crystal  symmetry  method  result
In2Se2S  R3m, no. 160  r2SCAN  G-modulus 13 GPa; E 34 GPa
Ni3O4  Cmmm, no. 65  r²SCAN+U  incompressibility 165 GPa
Sc2GeTe4  C2/m, no. 12  r²SCAN+rVV10  mass fraction released as Te in the first step 19.0 %
MgFeGaO4  Imma, no. 74  r²SCAN+U  ΔEf -2.26 eV/atom